CsCoC4O4 (space group No. 82), N on the O site, site fraction 1/16 | r2SCAN meta-GGA | lattice parameter a: 8.412 angstrom | unit cell dimension c: 5.326 angstrom | mean shortest interatomic distance from the doping site: 1.169 angstrom | volumetric strain based on volume per atom: 1.535 %
CaAl2Te4 (space group No. 125), (100) facet, 8.0 Å thick | DFT (PBEsol) | specific surface energy: 0.2 J m-2
BaSnS3 (space group No. 62) | HSE06 hybrid DFT | ΔEf: -1.2 eV/atom
Ta2SnO6 (space group No. 12), (110) facet, 10.6 Å thick | HISS+SOC (remark: doubtful: the cells may differ in a second way, such as a distortion that only some of them made, so their differences needn't come from the stated change) | theoretical minimum direct band gap: 4.152 eV
cubic KTaO3, Ag on the Ta site, 25% Ag doping | mTASK (remark: doubtful: the moment doesn't fit the electron count, so bands are partly filled on this k-mesh) | net spin magnetic moment per cell: 0.907 μ_B | largest on-site spin moment: 0.107 μ_B
Mg3ZnTe4 (space group No. 8) | DFT-LDA | hole effective mass (harmonic mean over directions): 0.364 m_0
AgCuF3 (space group No. 62) | DFT (PBEsol) | min. optical phonon freq. at Γ (imag. as negative): 48.12 cm⁻¹
HgZnTe2 (space group No. 31), (100) facet, 8.9 Å thick | HISS+SOC (remark: doubtful: it includes the strain energy of another functional's geometry) | specific surface energy: 0.2 J m-2